Computed values

formula & symmetry & case & method & remark & result \\
\hline
Mg$_{2}$ZnSn$_{3}$O$_{6}$ & Fmm2 & - & TASK & - & electron effective mass 0.34 m_e \\
LaY$_{2}$Sn & P4/mmm & - & rev-vdW-DF2 & - & density of states within about 0.2 eV of the Fermi level 1.257 states/eV per atom \\
SrTa$_{2}$Pt$_{2}$ & I4/mmm & - & PBEsol & without LO-TO splitting & highest zone-center phonon 183 cm-1 \\
BaSr$_{2}$ZrAl$_{2}$O$_{9}$ & P-3m1 & biaxially strained by -1% in the (0001) plane & PBEsol & - & lowest optical phonon at the zone centre (negative if imaginary) 102.5 cm⁻¹ \\